Calculated properties

SnPt6Ba2As (space group C2/m) was studied in DFT-r2SCAN, where its Fermi-level density of states equals 0.32 per eV per atom.